First-principles data

Compound  Space group  System  Theory  Remark  Result
CaMgIn2  Fm-3m  -  MS2  doubtful: it includes the strain energy of another functional's geometry  formation energy -0.33 eV atom⁻¹
oxygen  Cmcm  -  DFT (LDA)  -  lowest q = 0 optical phonon frequency ν_opt (minus sign if imaginary) 114.3 cm⁻¹
CsRb2BiF6  R3  -  DFT (LDA)  -  computed minimum vertical band gap 4.690 eV
PdAgO2  Pmmm  -  DFT-r2SCAN  -  volume per atom 13.6 Å³/atom
InAl3Sb2As2  R3m  -  vdW-DF2  -  volume per atom 30.3 Å³/atom
MnIr2  Cmmm  -  r2SCAN+rVV10  -  formation energy -0.26 eV atom⁻¹
Cd3Hg2S3Se2  R3m  -  DFT-r2SCAN  -  computed minimum vertical band gap 0.311 eV
Fr2BaSrF6  Fm-3m  +2% equibiaxial strain in (111)  TASK  -  computed VBM–CBM gap 8.86 eV